DFT results

crystal & system & method & remark & distance between the magnesium solute and its closest nitrogen neighbor [Å] & distance between the magnesium solute and its closest copper neighbor [Å] & distance between the magnesium solute and its closest aluminum neighbor [Å] & Bader charge of the Mg solute [e] & Voronoi polyhedral volume of the Mg solute atom [Å³] \\
\hline
Mg at the coincidence-site interface formed by Cu(111) and wurtzite-type AlN(000-1) with N termination & most energetically favourable site, 1 impurity atom per 0.72 nm², cell matching 13:9, misorientation 13.9°, strain on AlN -2.2%/-2.2% & r2SCAN & an idealized interface, with no sites tried inside the AlN & 2.20 & 2.56 & 2.73 & 1.66 & 13.2 \\